Within PET-OMAD-S (machine-learned potential), La2PtSe [R-3m] is found to have a formation energy from the elements of -1.54 eV per atom.
Within MACE-MPA-0 (machine-learned potential), tetragonal Hf2Ta3Nb2C7 [I4mm] is found to have a formation energy from the elements of -0.75 eV per atom.
tetragonal Pd6SnTe2 [I4mm] was studied in optB88-vdW (remark: doubtful: it includes the strain energy of another functional's geometry), where its formation energy from the elements equals -0.26 eV per atom.
Within DFT (PBEsol), MgCuAgTiS4 [I-4] is found to have a formation energy from the elements of -0.88 eV per atom.
Within DFT (r2SCAN), hexagonal Ti2GaN [P63/mmc] is found to have a formation energy from the elements of -1.33 eV per atom.
Within hybrid DFT (HSE06), Pb4Sn2Te5Se [C2/m] is found to have a formation energy from the elements of -0.42 eV per atom.
monoclinic SrCa3Au2P2 [Cm] was studied in PET-OMat-S (machine-learned potential), where its formation energy from the elements equals -0.90 eV per atom.
triclinic MgIn2SeSTe2 [P1] was studied in hybrid DFT (HSE06), where its formation energy from the elements equals -0.75 eV per atom.
Within PET-MAD-S 1.6 (machine-learned potential), CdBe3Te4 [I-42m] is found to have a formation energy from the elements of -0.47 eV per atom.
Within hybrid DFT (HSE06), tetragonal ordered Rb2Al0.5In2.5 [I4mm] is found to have a formation energy from the elements of -0.12 eV per atom.
Fe2IrAl3 [P4/mmm] was studied in DFT (PBEsol), where its formation energy from the elements equals -0.56 eV per atom.
Within DFT (PBEsol), orthorhombic ScZrZn3 [Cmcm] is found to have a formation energy from the elements of -0.31 eV per atom.
Within MS0, monoclinic Ag2HgGeSe3Te [Cm] (remark: doubtful: it includes the strain energy of another functional's geometry) is found to have a formation energy from the elements of -0.17 eV per atom.
Within SevenNet-0 (machine-learned potential), CoNi2Sn4 [C2/m] is found to have a formation energy from the elements of -0.21 eV per atom.
tetragonal BeZn3Te4 [I-42m] was studied in r2SCAN+D3(BJ), where its formation energy from the elements equals -0.50 eV per atom.
Within DFT (PBEsol), orthorhombic Hf6CoPd2 [Amm2] is found to have a formation energy from the elements of -0.37 eV per atom.
rhombohedral InGa3P3As [R3m] was studied in MS0 (remark: doubtful: it includes the strain energy of another functional's geometry), where its formation energy from the elements equals -0.33 eV per atom.
Within PBEsol+D3, tetragonal SrGaAlSe4 [P4/nbm] (remark: doubtful: it includes the strain energy of another functional's geometry) is found to have a formation energy from the elements of -1.20 eV per atom.
Within hybrid DFT (HSE06), MgB7 [Imma] (remark: doubtful: it includes the strain energy of another functional's geometry) is found to have a formation energy from the elements of -0.15 eV per atom.
Within DFT-LDA, orthorhombic Ir2Te3 [Pbcn] (remark: doubtful: it includes the strain energy of another functional's geometry) is found to have a formation energy from the elements of -0.02 eV per atom.
Within DFT (r2SCAN), BaAg2VSeS3 [P1] (remark: doubtful: it includes the strain energy of another functional's geometry) is found to have a formation energy from the elements of -1.03 eV per atom.
Within PET-OMat-S (machine-learned potential), IrRh2Pt [R-3m] is found to have a formation energy from the elements of -0.03 eV per atom.
tetragonal Y2Zn2Al [P4/mbm] was studied in r2SCAN+SOC (remark: doubtful: it includes the strain energy of another functional's geometry), where its formation energy from the elements equals -0.45 eV per atom.
U4Ir4GaSn [P4/m] was studied in hybrid DFT (HSE06) (remark: doubtful: it includes the strain energy of another functional's geometry), where its formation energy from the elements equals -0.84 eV per atom.